Pd3Ge4(10-14) surface (No. 166) / PBEsol / WF: 4.59 eV